DFT results

gaseous Ti(NCO)(NMe2)3, name: tris(dimethylamido)(isocyanato)titanium / ωB97M-V//ωB97X-D3(BJ) / proportion of N 2p character in the vertically ionised molecular orbital 66 % / proportion of H 1s character in the vertically ionised molecular orbital 16 % / proportion of Ti 3d character in the vertically ionised molecular orbital 12 % / root-mean-square orbital radius r_rms of the electron removed by vertical ionization 1.6 Å
gaseous Pt(OH)(Me-amd), name: (N,N'-dimethylacetamidinato)(hydroxo)platinum / ωB97M-V//ωB97X-D3(BJ) / proportion of N 2p character in the vertically ionised molecular orbital 61 % / proportion of Pt 5d character in the vertically ionised molecular orbital 27 % / proportion of H 1s character in the vertically ionised molecular orbital 7 % / root-mean-square orbital radius r_rms of the electron removed by vertical ionization 1.8 Å